First-principles data

Task: estimate the DFT-r2SCAN result for Fe$_{3}$LaBa$_{2}$O$_{8}$ in P4/mmm, No. 123.
Answer: bulk modulus B 138 GPa

Q: What does G0W0@r²SCAN (with r²SCAN's spin-orbit coupling added) give for In$_{2}$Ba$_{3}$O$_{6}$ in I4/mmm, No. 139?
A: The computed G0W0+SOC direct band gap is 3.08 eV and the computed minimum direct gap minus fundamental gap from G0W0 with spin-orbit coupling is 0.55 eV.

Q: What does r²SCAN+rVV10 give for Bi$_{2}$InAu$_{2}$(11$\bar{2}$2) in P6$_{3}$/mmc, No. 194?
A: The surface energy σ is 0.62 J/m2.

Q: What does DFT-r2SCAN give for Co5Ni2Pt5 in P21/m?
A: The atomic volume is 12.9 Å3/atom.

Q: What does DFT-HSE06 give for Nb$_{3}$GaO$_{9}$ in Pmc2$_{1}$, No. 26?
A: The computed E$_{g}$ (direct) is 4.12 eV, the computed fundamental gap including spin–orbit effects is 4.09 eV, the crystal density is 5.22 g/cc and the formation energy ΔE$_{cp}$ relative to the most competing phases is 102 meV/atom.

Task: estimate the DD-r²SCANH with spin-orbit coupling result for Si$_{6}$Se in Cmcm, No. 63.
Answer: computed E$_{g}$ 0.66 eV

Task: estimate the DFT-r2SCAN result for perovskite IrSrO$_{3}$ in Pnma, No. 62.
Answer: atomic volume 12.3 Å3/atom

Q: What does DFT-PBEsol give for AlRe$_{3}$HfSc in P6$_{3}$mc, No. 186?
A: The E$_{f}$ is -0.42 eV/atom.

Q: What does DFT-PBEsol give for HfGe$_{4}$O$_{10}$ in C2/m, No. 12?
A: The bulk modulus B is 161 GPa.

Task: estimate the DFT-HSE06 result for KLa12Sn2VO24 in R3.
Answer: computed E$_{g}$ 1.82 eV

Q: What does vdW-DF3-opt2 give for Y2Te3 in R-3m?
A: The atomic volume is 33.8 Å3/atom.

Task: estimate the r²SCAN+rVV10 result for La$_{32}$NTe$_{23}$(121) in I$\bar{4}$, No. 82.
Answer: surface energy σ 0.90 J/m2

Q: What does DFT-r2SCAN give for cubic perovskite TiPbO$_{3}$(100)?
A: The surface energy σ is 0.76 J/m2.

Task: estimate the DFT-r2SCAN result for Al$_{2}$Li$_{3}$O$_{4}$ in P$\bar{3}$m1, No. 164.
Answer: bulk modulus B 107 GPa

Task: estimate the DFT-r2SCAN result for GaZn$_{8}$LiSe$_{2}$S$_{8}$ in P2$_{1}$, No. 4.
Answer: atomic volume 20.2 Å3/atom

Q: What does DFT-r2SCAN give for the (110) surface of PaCoSn in F-43m (no spin)?
A: The surface energy σ is 1.45 J/m2.

Task: estimate the DD-RSH-CAM, as a correction to r²SCAN result for the (0001) surface of Cs2K4SeS2 in P-3m1.
Answer: DD-RSH-CAM ionization potential 3.76 eV and DD-RSH-CAM electron affinity -0.64 eV

Q: What does derived from HSE06, and from the study of a defect (r²SCAN, against HSE06's band edges) give for a H interstitial defect in BeSi$_{3}$O$_{7}$ in Aem2, No. 39?
A: The H⁺ formation energy at the hydrogen donor level is 2.61 eV.

Q: What does r²SCAN+rVV10 give for Sr$_{5}$As$_{2}$Te$_{2}$ in Cmcm, No. 63?
A: The atomic volume is 36.4 Å3/atom.

Q: What does r²SCAN+rVV10 give for Bi$_{18}$Ti$_{12}$La$_{4}$K in Fmm2, No. 42?
A: The crystal density is 8.85 g/cc, the formation energy ΔE$_{cp}$ relative to the most competing phases is 10 meV/atom, the atomisation energy per atom is 4.05 eV/atom and the N(E$_{F}$) is 0.52 per eV per atom.

Task: estimate the revTPSS result for a H interstitial defect in Ta$_{3}$BC$_{2}$ in Cmcm, No. 63 (remark: in a cell of 48 atoms).
Answer: binding energy of a single interstitial H atom -1.01 eV and volume occupied by a single inserted H atom 2.2 Å3

Task: estimate the DFT-r2SCAN result for Fe$_{2}$ZrScGeSi in Pmma, No. 51.
Answer: crystal density 6.00 g/cc, formation energy ΔE$_{cp}$ relative to the most competing phases 30 meV/atom, atomisation energy per atom 5.22 eV/atom and N(E$_{F}$) 0.48 per eV per atom

Q: What does DFT-r2SCAN give for HfCr$_{7}$Zn$_{23}$GeN$_{32}$ in Cm, No. 8?
A: The G is 68 GPa and the Young modulus is 178 GPa.

Task: estimate the DFT-r2SCAN result for Ti$_{3}$MgO$_{6}$ in R3, No. 146.
Answer: atomic volume 10.3 Å3/atom

Q: What does PBE0 give for RbCsP$_{2}$S$_{6}$ in Pmmn, No. 59?
A: The DFT-PBE0 energy gap E$_{g}$ is 3.65 eV.

Q: What does DFT-r2SCAN give for Pt$_{6}$LaSrP$_{2}$ in P4mm, No. 99?
A: The atomic volume is 18.4 Å3/atom.

Q: What does r²SCAN+rVV10 give for Ac$_{7}$BaSb$_{5}$Te$_{2}$Se in Pmmm, No. 47?
A: The surface energy for the energetically favored orientation and termination is 0.82 J/m2 and the work function ϕ of the energetically favoured termination of the easiest-to-form crystal face is 2.76 eV.

Q: What does r²SCAN, against HSE06's band edges give for an Ar interstitial defect in ScMgYO$_{4}$ in Pnma, No. 62?
A: The donor ionization energy is 2.95 eV and the depth ΔE of the deepest defect level from the closer of E$_{c}$ and E$_{v}$ is 1.85 eV.

Task: estimate the DFT-r2SCAN result for Al$_{2}$Au$_{2}$U(112) in P4/nmm, No. 129 (remark: on (112), N next to U, H to Au and U).
Answer: energy barrier for NH$_{3}$ dissociation from the molecularly adsorbed state (r²SCAN) 1.01 eV and r2SCAN saddle-point energy for NH$_{3}$ dissociation -0.13 eV

Task: estimate the r²SCAN+rVV10 result for AgC$_{4}$N$_{3}$ in Ima2, No. 46.
Answer: m$_{e}$* 7.08 m₀

Task: estimate the DFT-r2SCAN result for Pd$_{8}$Ge(301) in I4/mmm, No. 139.
Answer: surface energy σ 1.38 J/m2

Q: What does DFT-r2SCAN give for VTiLiO$_{4}$ in Imma, No. 74?
A: The atomic volume is 10.3 Å3/atom.